First-principles data

compound, system, method, remark, result
clean RuAl(110) surface, "ordered monolayer of the thiol C4H10S (R-SH → RS* + ½ H2, R = butyl), 2-molecule cell, 5.32 molecules/nm²", BEEF-vdW on rev-vdW-DF2 geometries, not checked against measurements; r2SCAN+rVV10's magnetism here may be an artefact, grafting energy per molecule from the vapour onto the ungrafted surface (favourable when negative) -1.80 eV; φ (uncoated substrate) 4.91 eV
clean RuO2(110) surface, "ordered monolayer of the phosphonic acid C18H39O3P (R-PO(OH)2 → RPO3H* + H*, R = octadecyl, H* on a surface anion), 2-molecule cell, 5.1 molecules/nm²", r2SCAN+rVV10 on rev-vdW-DF2 geometries, "not checked against measurements; r2SCAN+rVV10's magnetism here may be an artefact; not every molecule is bonded to the surface; protons moved, so the layer isn't quite the equation's product; without spin, though the layer may be magnetic", grafting energy per molecule from the vapour onto the ungrafted surface (favourable when negative) -3.94 eV
clean tantalum (110) surface, "ordered monolayer of the alkyne C6H10 (R-C≡CH → RCC* + ½ H2, R = butyl), 2-molecule cell, 3.72 molecules/nm²", optB88-vdW on rev-vdW-DF2 geometries, not checked against measurements, grafting energy per molecule from the vapour onto the ungrafted surface (favourable when negative) -4.15 eV
adsorbate-free monoclinic ZrO2(001) surface, "ordered monolayer of the alcohol C12H26O (R-OH → RO* + H*, R = dodecyl, H* on a surface anion), 1-molecule cell, 3.73 molecules/nm²", BEEF-vdW on rev-vdW-DF2 geometries, not checked against measurements; the surface may rebuild to a lower form, grafting energy per molecule from the vapour onto the ungrafted surface (favourable when negative) -2.12 eV